Computed values

r²SCAN gives a thin film exposing the (101) face of LaY2Sc2 (film thickness ~12 Å, plane indexed on the ordered lattice, Hf replacing the outermost Sc atoms) an E_vac − EF of 3.0 eV.
GGA-PBEsol predicts that the (100) surface of Ra2AuO3 [Immm] (7.7 Å film) has an E_vac − EF of 1.9 eV.
r²SCAN predicts that the (110) facet of RhPtNiGa [F-43m] (6.3 Å thick) has an E_vac − EF of 4.8 eV.
r²SCAN predicts that the (10-10) facet of Eu2PBr [R-3m] (6.1 Å thick) has an E_vac − EF of 3.0 eV.
MS1 predicts that a (10-10) film of TiCu2 (about 7 Å thick) has an E_vac − EF of 4.8 eV.
HSE predicts that a thin film exposing the (11-20) face of CaLa2P (ca. 8 Å thick, in the ordered crystal's own setting) (remark: doubtful: this k-mesh is coarse for a metal) has an E_vac − EF of 2.8 eV.
GGA-PBEsol gives the (0001) facet of Mg3Ni2In2 [R-3m] (13.9 Å thick) an E_vac − EF of 2.8 eV.
GGA-PBEsol predicts that the (111) facet of Ti6Al2C [Fm-3m] (18.9 Å thick) has an E_vac − EF of 4.3 eV.
DFT-LDA predicts that the (100) surface of Sc5AsTe5 [C2/m] (6.0 Å film) has an E_vac − EF of 4.2 eV.
SG4 predicts that the (010) facet of Ca2C2At [C2/c] (8.5 Å thick) has an E_vac − EF of 2.3 eV.
vdW-DF-C09 gives the (001) facet of Co2PtNi8 [C2/m] (16.1 Å thick) an E_vac − EF of 4.0 eV.
GGA-PBEsol gives the (11-20) facet of Zr2TaSiC4 [P3m1] (8.5 Å thick) an E_vac − EF of 3.3 eV.
HSE06+D3(BJ) predicts that a sheet of Zr3TaSe7Te [Cm] (1 layer) (remark: doubtful) has an E_vac − EF of 5.0 eV.
GAM gives the (010) surface of Au9Sn [C2/m] (8.3 Å film) an E_vac − EF of 4.7 eV.
HSE predicts that the (10-10) facet of YbCdSn [P-62m] (12.9 Å thick) has an E_vac − EF of 3.5 eV.
HSE predicts that the (010) surface of Pt4Pd3 [Immm] (7.8 Å film) has an E_vac − EF of 5.5 eV.
GGA-PBEsol gives the (100) facet of Sr2Sb [I4/mmm] (12.4 Å thick) an E_vac − EF of 2.6 eV.
HSEsol predicts that the (010) facet of V3WRu2 [Cmmm] (6.4 Å thick) has an E_vac − EF of 5.0 eV.
v2-sregTM gives the (110) facet of Ca2AgIn [Fm-3m] (10.5 Å thick) an E_vac − EF of 3.2 eV.
HSE predicts that the (100) facet of ScMn2Al5 [I4/mmm] (9.8 Å thick) has an E_vac − EF of 4.3 eV.
DFT-LDA gives the (110) surface of VNi [P4/mmm] (5.3 Å film) an E_vac − EF of 4.6 eV.
rVV10 gives an isolated sheet of PdV2Te6 [C2/m] (layer number N = 1) an E_vac − EF of 4.9 eV.
BEEF-vdW gives the (110) surface of Co3CuAl4 [P4/mmm] (10.0 Å film) an E_vac − EF of 5.0 eV.
r2SCAN+SOC gives the (110) facet of MgSc2In [Pmmm] (10.3 Å thick) an E_vac − EF of 3.9 eV.